First-principles data

formula  space group  case  functional  result
ScAgHfSe₄  Imma  -  HSE06 hybrid DFT  V/N 25.1 Å³/atom
CuHgInTe₃  Cm  -  HISS  calculated widest band gap in the vicinity of the Fermi level 0.862 eV; calculated HOMO-LUMO gap 0.862 eV
NiPS  P2₁/c  -  r²SCAN+rVV10  enthalpy of formation -0.48 eV/atom
HfZr₂CN₂  I4/mmm  Si incorporated on the C sublattice, 1-in-5 replacement  HSE06 hybrid DFT  density of electronic states g(E) within roughly 0.4 eV on either side of the Fermi level 0.227 states/eV per atom